Calculated properties

ZrSeTe [P3m1], ultrathin sheet, 1-layer slab | rev-vdW-DF2 | near-Fermi-level density of states (DOS, window half-width ≈ 0.2 eV) 0.267 states/eV per atom
Ti$_4$CN$_3$ [R$\bar{3}$m], neutral titanium vacancy (VTi) (next to 3 C and 3 N), supercell size: 32 atoms | LDA | near-Fermi-level density of states (DOS, window half-width ≈ 0.4 eV) 0.316 states/eV per atom